{"formula": "Y6RuI10", "sg": "P-1", "case": "neutral I interstitial, 34-atom cell, from the pure elements", "xc": "r²SCAN", "remark": "doubtful: the cell isn't fully relaxed", "E_f [eV]": -0.80}
{"formula": "D0c Pt3Al", "case": "palladium incorporated on the aluminum sublattice (Pd_Al), 25% Pd", "xc": "GAM", "density of electronic states g(E) within roughly 0.4 eV on either side of the Fermi level [states/eV per atom]": 0.968}
{"formula": "Zr2Ni3Sn2", "sg": "R3m", "xc": "GGA-PBEsol", "average volume per atom [Å3/atom]": 16.7}
{"formula": "ordered GaSe0.375S0.625", "sg": "P1", "case": "chlorine incorporated on the selenium sublattice (Cl_Se) (site 1 of 3), 1 in 6", "xc": "MS0", "remark": "doubtful: the moment doesn't fit the electron count, so bands are partly filled on this k-mesh", "total spin magnetic moment of the cell [μB]": 0.779, "largest local spin magnetic moment μ_spin [μB]": 0.089}
{"formula": "Ba6Se5", "sg": "C2/m", "xc": "PET-OMAD-S (machine-learned potential)", "incompressibility [GPa]": 30}
{"formula": "Mg4Sc3Ag", "sg": "P4/mmm", "xc": "HSE", "remark": "doubtful: it includes the strain energy of another functional's geometry", "formation energy from the elements [eV per atom]": -0.08}
{"formula": "(010) CoTi2S4 surface", "sg": "C2/m", "case": "8.3 Å film", "xc": "PBEsol+DMFT", "largest long-lived d-shell local moment in the paramagnetic state [μB]": 1.065, "instantaneous d-shell moment (maximum over sites) [μB]": 1.633, "quasi-particle mass in units of the bare band mass": 2.147}
{"formula": "Hf2TaSSe5", "case": "free-standing 2D crystal", "xc": "GGA-PBEsol", "remark": "doubtful", "density of electronic states g(E) within roughly 0.4 eV on either side of the Fermi level [states/eV per atom]": 0.368}
{"formula": "Cd2STe", "sg": "R3m", "case": "neutral S vacancy (site 3 of 4), 48-atom cell, from the pure elements", "xc": "HSE", "remark": "doubtful: it includes the strain energy of another functional's geometry", "E_f [eV]": 2.93}
{"formula": "Cd4ZnSeTe4", "sg": "I-4m2", "xc": "HSE", "average volume per atom [Å3/atom]": 32.7}
{"formula": "sodium tantalate", "sg": "Cmcm", "case": "neutral oxygen vacancy (V_O) (site 3 of 3), 40-atom cell", "xc": "HSE", "calculated HOMO-LUMO gap [eV]": 0.000, "largest local spin magnetic moment μ_spin [μB]": 0.194}
{"formula": "Ti8ZnSb2", "sg": "P-1", "case": "neutral titanium vacancy (V_Ti) (site 3 of 4), 33-atom cell", "xc": "HSE12s", "remark": "doubtful: the average over energy may be far from the value at the Fermi level itself, and can even change the other way", "density of electronic states g(E) within roughly 0.4 eV on either side of the Fermi level [states/eV per atom]": 0.780}